Calculated properties

Li2PdH5 (space group Cmcm) was studied in DFT-r2SCAN, where its E_f equals -0.26 eV/atom.
Bi3NiMn2O9 (space group C2/c) was studied in r2SCAN+U, where its Drude plasma energy ħΩ_p equals 1.15 eV, its rms Fermi velocity ⟨v_F²⟩^(1/2) equals 2.80 ×10⁵ m/s, its λ × ρ0 equals 111 ×10⁻¹⁶ Ω m², its ħω_p,min equals 0.31 eV, its maximum plasma energy ħω_p equals 1.66 eV and its ρλ along the most favorable axis equals 55.7 ×10⁻¹⁶ Ω m².
Within r2SCAN+rVV10, LaYSb (space group I4/mmm) is found to have a La 5d PDOS at EF (states/eV/La atom) of 0.90, a La 4f PDOS at EF (states/eV/La atom) of 0.076, an Y 4d PDOS at EF (states/eV/Y atom) of 0.91, a Sb 5s PDOS at EF (states/eV/Sb atom) of 0.008 and a Sb 5p PDOS at EF (states/eV/Sb atom) of 0.082.
Within DFT-r2SCAN, ScZnGa (space group P-6m2) is found to have a single-crystal elastic constant C11 of 207 GPa, a single-crystal elastic constant C12 of 48.3 GPa, a single-crystal elastic constant C13 of 52.0 GPa, a single-crystal elastic constant C33 of 123 GPa and a single-crystal elastic constant C44 of 72.8 GPa.